First-principles data

HSE06 on r2SCAN geometries gives an O atom (bonded to 2 Ga and 1 Zn at 1.83 to 1.99 Å) in amorphous InGaZnO4 (defect-free, quenched sample 5) (remark: such values missed their lab check; a learned potential made the glass; the sign means little, as η is near 1) a ¹⁷O QCC (C_Q) of -5.88 MHz.